Simulation summary

DFT-r2SCAN gives a cubic Laves phase Ni2Pu(100) slab (No. 227) (outermost layer Pu, subsurface 2 Ni) a work function of 2.78 eV.